* barytocalcite BaCaC2O6: r2SCAN+D3(BJ)-ATM (remark: doubtful: it includes the strain energy of another functional's geometry) energy of formation -2.5 eV per atom